DFT results

DFT (r2SCAN) gives SrHfP2O8 in P-3 a median energy of optical transitions of 11.89 eV.
DFT (r2SCAN) predicts that SnPt3Te8 in P2/m (-3% biaxial strain in the (010) plane) has a density of states within about 0.4 eV of the Fermi energy of 0.324 states/eV per atom, a strain-induced change in total energy of 13.88 meV atom⁻¹ and a mean in-plane stress σ∥ (positive = tensile) of -2.807 GPa.
hybrid DFT (HSE06) predicts that BeMnS2 in I-42d, no. 122 has a calculated Eg (direct) of 3.886 eV, a harmonic mean of the directional hole effective masses of 0.742 m_e, a highest spin magnetic moment among all atomic sites of 4.405 Bohr magnetons and a median energy of optical transitions of 8.472 eV.
SevenNet-l3i5 (machine-learned potential) gives ordered MgZr0.5Ti0.5Pd2Bi2 in I-4, no. 82 a Hill shear modulus of 18.08 GPa, a VRH Young's modulus of 50.55 GPa, an elastic stiffness coefficient c11 of 104.5 GPa, an elastic stiffness coefficient c12 of 71.83 GPa, an elastic stiffness coefficient c13 of 72.25 GPa and an elastic stiffness coefficient c33 of 101.7 GPa.
DFT (r2SCAN) gives HgCu5 in P4/mmm, no. 123 a calculated density of 11.00 g/cc, an average nearest-neighbor distance ⟨dNN⟩ of 2.525 angstrom, an a-axis length of 2.966 angstrom, a c-axis lattice parameter of 8.899 angstrom and a shortest Hg nearest-neighbor distance of 2.773 angstrom.
hybrid DFT (HSE06) gives CePd2Al3In5 in Cm, no. 8 (+3% biaxial (100) strain at constant perpendicular cell length) a magnetic moment of 0.1 μB/atom.
WC gives CoPd in Pm-3m, no. 221 a calculated bandgap energy of 0.0 eV. When Pd0.5Co0.5 (alloy) is measured, the band gap is 0 eV (metallic, no gap).
DFT (r2SCAN) gives YbRuSe3 in Pnma, no. 62 (remark: doubtful: the cells may be in different spin or electronic states, so their differences needn't come from the stated change) a density of states within about 0.4 eV of the Fermi energy of 2.219 states/eV per atom.